| compound | system | theory | remark | effective coordination number CN_eff for cation plane 7, starting from the termination with the higher vacuum level | effective coordination number CN_eff for cation plane 8, starting from the termination with the higher vacuum level |
|---|---|---|---|---|---|
| unsupported (011) nanosheet comprising 8 cationic layers of m-Hf0.5Zr0.5O2 (P21/c) | alternately stacked Hf and Zr planes, 1 × (3 O removed, 2 N put in their place) per side per 38 Å² cell | r2SCAN+rVV10 | not checked against measurements | 6.1 | 4.6 |